{"formula": "hexagonal Hf3Ni2Cu3", "sg": "P-62m", "xc": "DFT-r2SCAN", "average Bader charge of Hf [e]": 1.57, "average Bader charge of Ni [e]": -1.33, "average Bader charge of Cu [e]": -0.68}
{"formula": "monoclinic Y3Mg7", "sg": "C2/m", "xc": "DFT-r2SCAN", "imaginary part of the dielectric constant due to interband transitions at 3 eV": 9.4, "imaginary part of the dielectric constant due to interband transitions at 5 eV": 5.0}
{"formula": "monoclinic LaCeBr5", "sg": "P2_1/m", "xc": "r²SCAN+U", "number of 5d electrons per lanthanum atom in filled states": 1.7, "number of 4f electrons per lanthanum atom in filled states": 0.2, "normalized first moment of the occupied La 4f projected density of states about the VBM [eV]": -3.26, "number of 5d electrons per cerium atom in filled states": 1.7, "number of 4f electrons per cerium atom in filled states": 1.2, "normalized first moment of the occupied Ce 4f projected density of states about the VBM [eV]": -1.41}
{"formula": "tetragonal Ca2NiPt3As4", "sg": "P-4m2", "xc": "DFT-r2SCAN", "calculated band-gap energy [eV]": 0.00}